SrMnF4 (Cmcm, no. 63) by r2SCAN+U shifted to the HSE06 gap → refractive index na at 589 nm 1.48, refractive index nb at 589 nm 1.47, index of refraction for c-polarized light (589 nm) 1.48
Ba2LaBiO6 (R-3, no. 148) by r2SCAN shifted to the HSE06 gap → index of refraction at 589 nm for light polarized perpendicular to the c-axis 2.10, index of refraction for c-polarized light (589 nm) 2.07